Within r2SCAN on r2SCAN+rVV10 geometries, an Al atom (in C5H13AlO; bonded to 2 C and O, and to F of the surface) of reacted AlMe2(OiPr) (turned into C5H13AlFO (with F from the slab, on Si)) on fluorine-passivated Si(100)-2×1 surface with a single F on every dimer atom (adsorbed at a surface density of 0.85 × 10¹⁴ per cm²) (remark: other products may be lower) is found to have an Al Bader charge (ground state) of 2.36 e, a Bader atomic charge q(Al) in the core-hole final state, hole charge counted of 2.57 e and a Bader electrons gained by the adsorbate upon core-hole creation (overestimates the charge transfer) of 0.18.